GGA-PBEsol predicts that Al2PAs (P3m1) (-1.5% biaxial strain in the (11-20) plane) has a lattice constant a of 3.900 Å, a lattice constant c of 19.11 Å, a density of 3.123 g/cm³, a mean distance to the nearest neighbour of 2.378 Å, a shortest distance from P to its first shell of neighbours of 2.357 Å and a longest distance from P to its first shell of neighbours of 2.387 Å.
GGA-PBEsol gives WMoO₆ (P4mm) (-2.4% (001) biaxial strain) (remark: doubtful) a lattice constant c of 4.081 Å, a shortest distance from Mo to its first shell of neighbours of 1.707 Å and a strain normal to the (001) plane of 2.976 %.
GGA-PBE gives Ba₂ZrTiO₆ (P4/mmm) (external pressure of 4 GPa) a change in volume of -2.405 %.
GGA-PBE predicts that ZrTiGe₂ (Amm2) (under uniaxial strain of -1.5% in the [100] direction) has a lattice constant a of 7.438 Å, a lattice constant b of 3.885 Å, a lattice constant c of 4.926 Å, a density of 6.635 g/cm³, a mean distance to the nearest neighbour of 2.660 Å and a shortest distance from Ge to its first shell of neighbours of 2.626 Å.
SCAN gives PtPdSe4 (P21/c) a computed smallest direct gap of 0.621 eV.
DFT-LDA predicts that Li2InGa (P63/mmc) (at 2 GPa) has a density of states within about 0.2 eV of the Fermi level of 0.097 states/eV per atom.
PBE+D4 gives CaMg₂As₂ (P3̄m1) (+1.6% (0001) biaxial strain) (remark: doubtful: the cell isn't fully relaxed) a lowest optical phonon at the zone centre (negative if imaginary) of 100.8 cm⁻¹.
DFT-LDA gives SrScSn₂Si₂ (Amm2) (-1.5% (001) biaxial strain, out-of-plane dimension fixed) (remark: doubtful) an energy relative to the unstrained cell of 4.830 meV/atom.
PBE+U gives SrNiGeO4 (Pnma) a formation energy of -2.30 eV per atom.
r²SCAN predicts that Sr2ZnBi2 (Ibam) (+1.2% uniaxial strain along [001]) has a volume of 34.0 Å³ per atom.
MACE-MPA-0 (machine-learned potential) predicts that Pb₂ZrSnO₆ (R3m) has a lowest optical phonon at the zone centre (negative if imaginary) of -84.36 cm⁻¹.
r²SCAN gives Rb₈GaNbO₈ (C2/m) (remark: doubtful: it includes the strain energy of another functional's geometry) a formation energy of -1.55 eV per atom.